DFT results

With rev-vdW-DF2, we obtain for cyclo[CH(O)CH₂CH₂CHCHCH]* + O* → cyclo[CH(O)CH₂CHCHCHCH]* + OH* on Ru(101̄5) (remark: this method missed its lab check) an ETS − EIS, with the reactants adsorbed separately as the initial state of 1.39 eV.
With rev-vdW-DF2, we obtain for the Mo(110) surface reaction step Al(CH₃)₃(s) + MoOCl₃(s) → Al(CH₃)₃Cl(s) + MoOCl₂(s), with (s) denoting an adsorbed surface species (remark: this method missed its lab check; only an estimate, as no saddle converged) an ETS − EIS, with the reactants adsorbed separately as the initial state of 1.03 eV.
Calculations on the reaction Rh(hfac)(CO)2* + O* → Rh(hfac)(CO)* + CO2* on Rh(111) (hfac: hexafluoroacetylacetonate) with rev-vdW-DF2 (remark: this method missed its lab check; the saddle is only one stage's, and another may be higher; DFT didn't follow the whole path) yield an ETS − EIS, with the reactants adsorbed separately as the initial state of 1.37 eV.
With optB88-vdW//rev-vdW-DF2, we obtain for the reaction MoF6* + SiH3* → MoF5* + SiH3F* on Si-terminated hexagonal MoSi2(10-11) (remark: the same calculation in rev-vdW-DF2 missed its lab check; the surface itself rearranges; only an estimate, as no saddle converged; further bonds break past the saddle) an ETS − EIS, with the reactants adsorbed separately as the initial state of 1.83 eV.
Calculations on the step NH* + O* → OH* + N* on the (211) facet of Ir with optB88-vdW//rev-vdW-DF2 (remark: the same calculation in rev-vdW-DF2 missed its lab check) yield an ETS − EIS, with the reactants adsorbed separately as the initial state of 1.17 eV.